DFT results

C13H12FNO4 in P-1; r2SCAN+rVV10; hole mass (at 17° from a) 2.6 m_e; hole mass (at 6° from c) 5.5 m_e
C₈H₇ClO₂ in P2₁/c, No. 14; r2SCAN+rVV10; hole mass (along c) 4.3 m_e; hole mass (along b) 27 m_e; hole mass (normal to the bc plane) 31 m_e
Au1 F6 Ra1 in P1̄, No. 2; r2SCAN; hole mass (at 20° from [1−1−1]) 26 m_e; hole mass (at 19° from [111]) 42 m_e
Al1 Cl6 In1 Pb1 in P312, No. 149; r2SCAN+rVV10; hole mass (in the ab plane) 1.2 m_e; hole mass (along c) 0.82 m_e
O8 Pb2 Pu1 Zn1 in C2/m, No. 12; r2SCAN; hole mass (along b) 1.6 m_e; hole mass (at 3° from c) 3.2 m_e; hole mass (at 3° from the normal to the bc plane) 10 m_e
Hf1 Hg1 S2 in P3m1, No. 156; r2SCAN+rVV10; hole mass (in the ab plane) 0.58 m_e; hole mass (along c) 1.7 m_e
Pt2BrCl in R3m; r2SCAN+rVV10; hole mass (in the ab plane) 0.47 m_e; hole mass (along c) 0.35 m_e
Bi1 Br8 Cs1 Mn2 in R32, No. 155; r2SCAN+U+rVV10; hole mass (in the ab plane) 4.3 m_e
B1 Se4 Tl1 in C2/c, No. 15; r2SCAN+rVV10; hole mass (at 14° from a) 0.55 m_e; hole mass (along b) 2.2 m_e; hole mass (at 14° from the normal to the ab plane) 2.6 m_e
Ag1 N4 Na3 O12 in R32, No. 155; r2SCAN; hole mass (in the ab plane) 5.0 m_e; hole mass (along c) 9.3 m_e
thallium pyrovanadate in P3̄m1, No. 164; r2SCAN; hole mass (in the ab plane) 0.56 m_e; hole mass (along c) 1.3 m_e
Au1 Br6 Rb3 in Immm, No. 71; r2SCAN+rVV10; hole mass (along a) 2.1 m_e; hole mass (along c) 4.5 m_e; hole mass (along b) 7.1 m_e
(O2)Bi2F6 in Cmce; r2SCAN+rVV10; hole mass (along a) 1.1 m_e; hole mass (along c) 1.7 m_e; hole mass (along b) 6.2 m_e
Li2LaAcF8 in I-4; r2SCAN; hole mass (in the ab plane) 6.8 m_e; hole mass (along c) 15 m_e
Rb3GdV2O8 in P-3m1; r2SCAN; hole mass (in the ab plane) 6.1 m_e; hole mass (along c) 4.3 m_e
O5 Ta1 U1 in P222₁, No. 17; r2SCAN+U; hole mass (along a) 11 m_e; hole mass (along c) 15 m_e
CdInSbSe in R3m; r2SCAN+rVV10; hole mass (in the ab plane) 0.26 m_e; hole mass (along c) 2.1 m_e
C₆H₆N₂O₃ in P1̄, No. 2; r2SCAN+rVV10; hole mass (at 21° from the normal to the ab plane) 9.8 m_e; hole mass (at 14° from the normal to the ac plane) 25 m_e; hole mass (at 17° from a) 41 m_e
Au2 Ba1 Te2 in I4₁/amd, No. 141; r2SCAN+rVV10; hole mass (in the ab plane) 0.47 m_e; hole mass (along c) 0.65 m_e
ordered Mg₀.₅Cd₀.₅Te₀.₅Se₀.₅ in R3m, No. 160; r2SCAN+rVV10; hole mass (in the ab plane) 0.45 m_e; hole mass (along c) 6.3 m_e
Bi1 Gd3 O14 Ru4 in R3̄m, No. 166; r2SCAN; hole mass (in the ab plane) 5.8 m_e; hole mass (along c) 4.5 m_e
L-Mg₂NF; r2SCAN; hole mass (in the ab plane) 5.1 m_e; hole mass (along c) 0.79 m_e
Ge3 O9 Sb2 in P6₃/m, No. 176; r2SCAN+rVV10; hole mass (in the ab plane) 2.1 m_e; hole mass (along c) 1.1 m_e
K2NaNpO4 in P2/m; r2SCAN; hole mass (along b) 6.3 m_e